- C3Pt2V4 in P-3m1, #164, (0001)-oriented surface, sites: 2: RPA, on RPBE's structures RPA adsorption energy of CO -0.76 eV